Computed values

Formula & Case & Functional & Remark & Result \\
\hline
InCl3 on an amorphous HfO2 film surface with [OH] = 6.7 nm⁻² & non-dissociative adsorption, θ = 0.84 nm⁻² & r2SCAN+rVV10 & not checked against measurements; one small patch, and a learned potential made the glass; counts from the monomer, though the vapour can be largely dimers & ΔE_ads (negative means binding) -2.44 eV \\
surface-bound CH3F on silicon-terminated NbSi2(10-12) & - & rev-vdW-DF2 & this method missed its lab check & binding energy to the surface (negative if bound) -0.22 eV; ΔE_form with CH4, HF and H2 gases as the energy reference 0.89 eV \\
the gas-phase dissociation Si(nPr)F3 → Si(nPr)F2 + F & - & PBE0-D3(BJ)//ωB97X-D3(BJ) & not checked against measurements & D_0 6.78 eV \\
gas-phase reaction [ZrEt4]2 → 2 ZrEt4 & - & ωB97M(2)//PBE0-D3(BJ) & not checked against measurements & enthalpy change of dissociation at 298 K 89.1 kJ/mol \\
gas-phase reaction Cr(CO)5(SMe2) → Cr(CO)4(SMe2) + CO & - & ωB97M-V//PBE0-D3(BJ) & this method missed its lab check & bond dissociation enthalpy (BDE) at 298 K 144.1 kJ/mol; G(products) − G(reactants) at 298 K and 1 bar 96 kJ/mol; G(products) − G(reactants) at 500 K and 1 bar 62 kJ/mol; G(products) − G(reactants) at 700 K and 1 bar 29 kJ/mol \\
LaF3(0001) surface & ligand transfer F* + BCl3 → Cl* + BFCl2, which hands Cl to a top La atom (originally bonded to 9 F), simulation cell with a 1.33 nm² cross-section parallel to the surface & r2SCAN+rVV10 & - & Bader atomic charge of the reacting lanthanum atom in the transition-state structure 2.37 e; Bader atomic charge of the reacting fluorine atom in the transition-state structure -0.86 e; Bader atomic charge of the reacting boron atom in the transition-state structure 2.19 e; Bader atomic charge of the reacting chlorine atom in the transition-state structure -0.69 e \\
amorphous indium gallium zinc oxide with an atomic ratio of In:Ga:Zn = 1:1:4 & Ga atom (bonded to 3 O and 1 H; to 4 O without the defect; 1.91 Å from the defect) at an O vacancy holding two H (charge +2; as one H on metal and a hydroxyl; the missing O was bonded to 2 Ga and 1 Zn; nearest metals Ga at 1.8 Å, Zn at 1.9 Å, Ga at 2.0 Å, Ga at 3.2 Å and Ga at 3.4 Å) & LAK on r2SCAN geometries & such values missed their lab check; a learned potential made the glass & nuclear quadrupole coupling constant C_Q of ⁷¹Ga 39.7 MHz \\
bare MgO(100) & ligand transfer O* + NbF5 → O-NbF4* + F*, which hands F to a top Mg atom (originally bonded to 5 O), 1.41 nm² cell & r2SCAN+rVV10 & the saddle may be that of another motion & ZPVE correction to the activation barrier from the adsorbed state -0.01 eV; ZPE correction to the transition-state energy (vs. separated reactants) 0.02 eV \\
clean molybdenum (110) surface & reaction Mo(NtBu)2(NMe2)2 → Mo(NtBu)(NMe2)2* + NtBu* (Mo(NtBu)2(NMe2)2 = bis(tert-butylimido)bis(dimethylamido)molybdenum) at a full inhibitor layer of aniline (bound by aniline → C6H6N* + ½ H2; 2.6 per nm²), 1.54 nm² supercell, gas pressure 10 Pa & transition-state theory on rev-vdW-DF2//r2SCAN+rVV10 & not checked against measurements; from a constrained structure, not a true saddle; its electronic state is in doubt; the final products' energy is unknown; with estimated vibrations & lg(r_net / s⁻¹) per site, competing pathways excluded, T = 150 °C -84.1; lg(r_net / s⁻¹) per site, competing pathways excluded, T = 250 °C -69.2; lg(r_net / s⁻¹) per site, competing pathways excluded, T = 350 °C -59.1 \\
amorphous indium gallium zinc oxide with an atomic ratio of In:Ga:Zn = 2:1:3 & Zn atom (bonded to 4 O; 3.85 Å from the defect) at an O vacancy (charge +2; the missing O was bonded to 2 In, 1 Ga and 1 Zn; nearest metals In at 2.4 Å, In at 2.5 Å, Zn at 2.6 Å, Ga at 2.8 Å and Zn at 2.9 Å) & DFT (r2SCAN) & such values missed their lab check; a learned potential made the glass & ⁶⁷Zn quadrupole coupling C_Q (eQV_zz/h) 25.7 MHz; asymmetry parameter η of the electric field gradient tensor 0.37 \\
gas-phase reaction GaH2(CF3) → GaH + CHF3 & - & r2SCAN-D4//PBE0-D3(BJ) & not checked against measurements & Δ‡H at 298 K (one step) 223.1 kJ/mol \\
Si(100)-(2×1), with one NH2 and one H on each dimer, and every NH2 on the same side of the row & O atom (in C2H4O2; bonded to H and C) of reacted acetic acid (inserted into a surface Si-Si bond), coverage 0.85 per nm² & PBEsol ΔSCF on r2SCAN+rVV10 geometries & not checked against measurements; other products may be lower & BE(O 1s) − BE(O 1s of O bonded to H and C in gaseous AcOH) -3.27 eV \\